Simulation summary

Task: estimate the DFT (r2SCAN) result for the point defect La_Y (site 3 of 3) in N6ScY5 in C2/m (1 out of 15).
Answer: unit-cell parameter a 5.958 Å, unit cell dimension b 10.32 Å, cell length c 5.947 Å, ⟨d⟩ from the doped site to its 6 NNs 2.511 Å and volume change per atom 1.649 %

Q: What does DFT (r2SCAN) give for the point defect Sb_Ge in Co7Ge6Zr4 in Im-3m (1 out of 12)?
A: The unit-cell parameter a is 7.865 Å, the ⟨d⟩ from the doped site to its 5 NNs is 2.527 Å and the volume change per atom is 1.524 %.

Q: What does r2SCAN+rVV10 give for Ge substituting for Ag in AgNCO in P21/m (1 in 8)?
A: The unit-cell parameter a is 3.259 Å, the unit cell dimension b is 6.470 Å, the cell length c is 5.626 Å, the ⟨d⟩ from the doped site to its 2 NNs is 2.207 Å and the volume change per atom is 3.021 %.

Q: What does DFT (r2SCAN) give for the point defect Cr_Mo in rocksaline MgMoN2 (25% Cr doping)?
A: The unit-cell parameter a is 2.883 Å, the cell length c is 10.44 Å, the ⟨d⟩ from the doped site to its 6 NNs is 2.040 Å and the volume change per atom is -2.566 %.

Q: What does DFT (r2SCAN) give for the point defect Zn_Al (site 2 of 3) in ordered Ga0.25Al0.75As in P3m1 (1 out of 12)?
A: The unit-cell parameter a is 3.995 Å, the cell length c is 13.20 Å, the ⟨d⟩ from the doped site to its 4 NNs is 2.446 Å and the volume change per atom is -0.190 %.

Task: estimate the DFT (r2SCAN) result for the point defect Se_P (next to 3 Pd) in La2P2PdPt in P-6m2 (1 out of 8).
Answer: unit-cell parameter a 4.259 Å, cell length c 8.169 Å, ⟨d⟩ from the doped site to its 3 NNs 2.588 Å and volume change per atom 0.994 %

Q: What does DFT (r2SCAN) give for the point defect Si_Fe (4-fold site) in Fe3O4 in I41/amd (1 out of 12)?
A: The unit-cell parameter a is 5.922 Å, the cell length c is 8.415 Å, the ⟨d⟩ from the doped site to its 4 NNs is 1.660 Å and the volume change per atom is -2.124 %.

Q: What does rVV10 give for the point defect C_N in F2N2Zn in C2/m (1 out of 14)?
A: The unit-cell parameter a is 5.602 Å, the unit cell dimension b is 3.235 Å, the cell length c is 7.795 Å, the mean nearest-neighbor distance dNN of the dopant site is 1.170 Å and the volume change per atom is 0.113 %.